Calculated properties

* wurtzite ZnO (P63mc): r2SCAN κL along a at room temperature (BTE, r2SCAN) 46.45 W m-1 K-1, r2SCAN lattice thermal conductivity κL in the b direction at room temperature from the phonon Boltzmann equation 46.45 W m-1 K-1, κL,c(300 K) from DFT (r2SCAN) + phonon BTE 52.90 W m-1 K-1, phonon mean free path at which the normalized cumulative κL reaches 0.5 (BTE with r2SCAN, T = 300 K) 120.0 nm, isotopically pure average lattice thermal conductivity at room temperature (r2SCAN, BTE) 53.85 W m-1 K-1, fractional four-phonon contribution to the inverse lifetime of heat-carrying phonons at room temperature from Boltzmann transport theory at the r2SCAN level 14.5 % [experimental value: thermal conductivity = 60 W/(m K) (wurtzite, in the basal plane), thermal conductivity = 54 W/(m K) (single crystal, along c, 300 K)]
* 4H-GaN: r2SCAN κL along a at room temperature (BTE, r2SCAN) 184.27 W m-1 K-1, r2SCAN lattice thermal conductivity κL in the b direction at room temperature from the phonon Boltzmann equation 184.27 W m-1 K-1, κL,c(300 K) from DFT (r2SCAN) + phonon BTE 162.59 W m-1 K-1, phonon mean free path at which the normalized cumulative κL reaches 0.5 (BTE with r2SCAN, T = 300 K) 282.4 nm, isotopically pure average lattice thermal conductivity at room temperature (r2SCAN, BTE) 244.30 W m-1 K-1, fractional four-phonon contribution to the inverse lifetime of heat-carrying phonons at room temperature from Boltzmann transport theory at the r2SCAN level 5.4 % [experimental value: GaN (wurtzite, P63mc): thermal conductivity = 215 W/(m K) (in the basal plane, low defect density, natural isotopes), thermal conductivity = 225 W/(m K) (along c, low defect density, natural isotopes)]